MgSeO3 (space group P2_1/m) / r2SCAN+rVV10 / density: 4.36 g cm⁻³ / cohesive energy of the solid: 4.39 eV atom⁻¹
LaV3SiBi (space group Amm2) / DFT (r2SCAN) / density: 7.12 g cm⁻³ / energy relative to competing phases: 303 meV atom⁻¹ / cohesive energy of the solid: 4.62 eV atom⁻¹ / N(EF): 0.66 per eV per atom
KGa2Te6Cl9 (space group P1) / r2SCAN+rVV10 / density: 3.51 g cm⁻³ / energy relative to competing phases: 51 meV atom⁻¹ / cohesive energy of the solid: 2.86 eV atom⁻¹
Cu2ZrGeO6 (space group I4/mmm) / DFT (r2SCAN) / density: 5.21 g cm⁻³ / energy relative to competing phases: 361 meV atom⁻¹ / cohesive energy of the solid: 5.07 eV atom⁻¹ / N(EF): 0.39 per eV per atom
half-Heusler MgCuSb (space group F-43m) / DFT-PBEsol / density: 5.95 g cm⁻³ / energy relative to competing phases: -75 meV atom⁻¹ / N(EF): 0.14 per eV per atom
Ra2Ge (space group Fm-3m) / DFT (r2SCAN) / density: 6.20 g cm⁻³ / energy relative to competing phases: 22 meV atom⁻¹ / cohesive energy of the solid: 2.72 eV atom⁻¹ / N(EF): 0.07 per eV per atom
Sc2B (space group P-6m2) / DFT (r2SCAN) / density: 3.25 g cm⁻³ / energy relative to competing phases: 15 meV atom⁻¹ / cohesive energy of the solid: 5.19 eV atom⁻¹ / N(EF): 0.56 per eV per atom
BiAsS3 (space group Pmc2_1) / r2SCAN+rVV10 / density: 5.32 g cm⁻³ / cohesive energy of the solid: 3.22 eV atom⁻¹
LiMnO2 (space group C2/c) / r2SCAN+U / density: 4.22 g cm⁻³ [lab value: LiMnO2 (orthorhombic, Pmmn): density 4.2 g/cm³]
YAuRu2O6 (space group Cm) / DFT (r2SCAN) / density: 7.43 g cm⁻³ / energy relative to competing phases: 94 meV atom⁻¹ / cohesive energy of the solid: 5.36 eV atom⁻¹ / N(EF): 0.15 per eV per atom
Ca3Ga3As4 (space group C2/m) / DFT (r2SCAN) / density: 4.36 g cm⁻³ / energy relative to competing phases: 65 meV atom⁻¹ / cohesive energy of the solid: 3.51 eV atom⁻¹
Fe2Al2Si3 (space group C2/m) / DFT (r2SCAN) / density: 4.22 g cm⁻³ / energy relative to competing phases: 101 meV atom⁻¹ / cohesive energy of the solid: 4.51 eV atom⁻¹ / N(EF): 0.39 per eV per atom
Cu5MgO8 (space group P-1) / DFT (r2SCAN) / density: 5.47 g cm⁻³ / energy relative to competing phases: 11 meV atom⁻¹ / cohesive energy of the solid: 4.11 eV atom⁻¹
FeMoF6 (space group P2/c) / r2SCAN+U / density: 2.89 g cm⁻³ / energy relative to competing phases: 33 meV atom⁻¹
LuIrO4 (space group Cmmm), NSP calculation / DFT (r2SCAN) / density: 9.69 g cm⁻³ / cohesive energy of the solid: 5.83 eV atom⁻¹ / N(EF): 0.577 per eV per atom
Ca3O2 (space group P4/nmm) / DFT (r2SCAN) / density: 2.72 g cm⁻³ / energy relative to competing phases: 35 meV atom⁻¹ / cohesive energy of the solid: 4.93 eV atom⁻¹ / N(EF): 0.05 per eV per atom
MgCdS2 (space group Pna2_1) / r2SCAN+rVV10 / density: 3.52 g cm⁻³ / energy relative to competing phases: 25 meV atom⁻¹ / cohesive energy of the solid: 3.54 eV atom⁻¹
Li3In3Bi2 (space group R-3m) / DFT (r2SCAN) / density: 5.94 g cm⁻³ / energy relative to competing phases: 3 meV atom⁻¹ / cohesive energy of the solid: 2.40 eV atom⁻¹ / N(EF): 0.08 per eV per atom
BaCr2Te4 (space group P-1) / DFT (r2SCAN) / density: 5.44 g cm⁻³ / energy relative to competing phases: 25 meV atom⁻¹ / cohesive energy of the solid: 3.49 eV atom⁻¹
CoPtGa2O6 (space group C2/c) / r2SCAN+U / density: 7.34 g cm⁻³ / energy relative to competing phases: 53 meV atom⁻¹
BeNiHfS4 (space group P4_122) / r2SCAN+rVV10 / density: 5.12 g cm⁻³ / energy relative to competing phases: 92 meV atom⁻¹ / cohesive energy of the solid: 5.15 eV atom⁻¹
BiSc3Te6 (space group P4/mmm) / r2SCAN+rVV10 / density: 6.28 g cm⁻³ / energy relative to competing phases: 274 meV atom⁻¹ / cohesive energy of the solid: 3.90 eV atom⁻¹ / N(EF): 0.17 per eV per atom
Li8Mn3Si4O15 (space group Cm) / r2SCAN+U / density: 3.00 g cm⁻³ / energy relative to competing phases: 54 meV atom⁻¹
SnGeO (space group Ama2) / r2SCAN+rVV10 / density: 6.08 g cm⁻³ / energy relative to competing phases: 63 meV atom⁻¹ / cohesive energy of the solid: 4.37 eV atom⁻¹ / N(EF): 0.02 per eV per atom
Co2PdPtGe2 (space group Amm2) / DFT-PBEsol / density: 11.77 g cm⁻³ / energy relative to competing phases: 144 meV atom⁻¹ / N(EF): 0.76 per eV per atom
SrLaCuMnO6 (space group R3) / r2SCAN+U / density: 6.44 g cm⁻³ / energy relative to competing phases: 43 meV atom⁻¹
CsNi4As7 (space group R-3) / DFT (r2SCAN) / density: 4.75 g cm⁻³ / energy relative to competing phases: 85 meV atom⁻¹ / cohesive energy of the solid: 3.54 eV atom⁻¹
NaAcAlNbO6 (space group R3) / DFT (r2SCAN) / density: 6.56 g cm⁻³ / energy relative to competing phases: 25 meV atom⁻¹ / cohesive energy of the solid: 6.32 eV atom⁻¹
Y2GaP3 (space group Pnma) / r2SCAN+rVV10 / density: 4.37 g cm⁻³ / energy relative to competing phases: 206 meV atom⁻¹ / cohesive energy of the solid: 4.95 eV atom⁻¹ / N(EF): 0.02 per eV per atom
CdGa2O2 (space group P-3m1) / DFT (r2SCAN) / density: 6.04 g cm⁻³ / energy relative to competing phases: 284 meV atom⁻¹ / cohesive energy of the solid: 3.62 eV atom⁻¹ / N(EF): 0.21 per eV per atom
Li3Mn(CO3)3 (space group Ama2) / r2SCAN+U / density: 2.56 g cm⁻³ / energy relative to competing phases: 63 meV atom⁻¹
CuCF6 (space group I4/mcm) / r2SCAN+rVV10 / density: 3.07 g cm⁻³ / energy relative to competing phases: 120 meV atom⁻¹ / cohesive energy of the solid: 3.99 eV atom⁻¹